C15 CaIr2: theory against experiment

Band gap. Calculations give 0.00 eV with optB86b-vdW, 0.00 eV with rSCAN, 0.00 eV with MS2, 0.00 eV with optB88-vdW, 0.00 eV with DFT-LDA, 0.00 eV with vdW-DF2, 0.00 eV with PW91, 0.00 eV with TPSS, 0.00 eV with r2SCAN+rVV10, 0.00 eV with DFT (PBEsol), 0.00 eV with HSE06 hybrid DFT, 0.00 eV with r2SCAN meta-GGA, 0.00 eV with SCAN and 0.00 eV with DFT (PBE). Experiment gives 0 eV (C15, a metal, no gap).

Lattice constant a. Calculations give 7.491 Å with DFT (PBEsol), 7.582 Å with DFT (PBE) and 7.527 Å with r2SCAN meta-GGA. Measurements give 7.545 Å (C15).